Computed values

We ran Meep, on r2SCAN+U with the gap of HSE06 on orthorhombic BaDy₂NiO₅ (Immm) and found that its wire grid polariser extinction ratio (ER) at 193 nm is 13.0 dB and its optical transmittance of the wire grid at a wavelength of 193 nm is 45 %.
When hexagonal Tm₃NiRhIn₄ (P6̄) is calculated with Meep, on r2SCAN+rVV10, the wire grid polariser extinction ratio (ER) at 193 nm is 14.0 dB and the optical transmittance of the wire grid at a wavelength of 193 nm is 28 %.
We ran Meep, on r2SCAN on tetragonal HfCuAu (P4/nmm) and found that its wire grid polariser extinction ratio (ER) at 193 nm is 19.5 dB and its optical transmittance of the wire grid at a wavelength of 193 nm is 31 %.
We ran Meep, on r2SCAN on tetragonal YCu₂Sn₂ (P4/nmm) and found that its wire grid polariser extinction ratio (ER) at 193 nm is 13.9 dB and its optical transmittance of the wire grid at a wavelength of 193 nm is 29 %.
We ran Meep, on r2SCAN+U with the gap of HSE06 on double perovskite Ba2NiMoO6 (Fm-3m) and found that its wire grid polariser extinction ratio (ER) at 193 nm is 3.6 dB and its optical transmittance of the wire grid at a wavelength of 193 nm is 52 %.
When rhombohedral Bi₃Te₄ (R3̄m) is calculated with Meep, on r2SCAN, the wire grid polariser extinction ratio (ER) at 193 nm is 12.5 dB and the optical transmittance of the wire grid at a wavelength of 193 nm is 29 %.
We ran Meep, on r2SCAN+U with the gap of HSE06 on Ni2SiO4 (Fd-3m) and found that its wire grid polariser extinction ratio (ER) at 193 nm is 13.7 dB and its optical transmittance of the wire grid at a wavelength of 193 nm is 47 %.
We ran Meep, on r2SCAN with the gap of HSE06 on β-gallium(III) oxide and found that its wire grid polariser extinction ratio (ER) at 193 nm is 7.5 dB and its optical transmittance of the wire grid at a wavelength of 193 nm is 63 %.
When eta-AuSn₄ (Ccce) is calculated with Meep, on r2SCAN, the wire grid polariser extinction ratio (ER) at 193 nm is 5.8 dB and the optical transmittance of the wire grid at a wavelength of 193 nm is 26 %.
We ran Meep, on r2SCAN on Y3NbO (Pm-3m) and found that its wire grid polariser extinction ratio (ER) at 193 nm is 16.6 dB and its optical transmittance of the wire grid at a wavelength of 193 nm is 26 %.
We ran Meep, on r2SCAN on cubic La₃ZrO (Pm3̄m) and found that its wire grid polariser extinction ratio (ER) at 193 nm is 5.5 dB and its optical transmittance of the wire grid at a wavelength of 193 nm is 19 %.
When monoclinic Cu₅V₂O₁₀ (P2₁/c) (gap: own, wavelength: 193, period: 100, width: 30, height: 150) is calculated with Meep, on r2SCAN+U, the wire grid polariser extinction ratio (ER) at 193 nm is 16.3 dB and the optical transmittance of the wire grid at a wavelength of 193 nm is 28 %.